| compound | space group | system | functional | remark | equilibrium activation energy Q for diffusion via Rh vacancies in the Rh-rich limit, measured from its lowest-energy site [eV] | equilibrium activation energy Q for diffusion via Rh vacancies in the Si-rich limit, measured from its lowest-energy site [eV] |
|---|---|---|---|---|---|---|
| rhodium monosilicide | Pnma | Y in solid solution, Δμ_i ≤ 0 and vacancy E_f ≥ 0 as the only bounds on the rich limits, no limits from other compounds | optB86b-vdW on r²SCAN geometries | the same calculation in r2SCAN missed its lab check; may not be converged with the cell's size; this route is in doubt | 5.88 | 2.12 |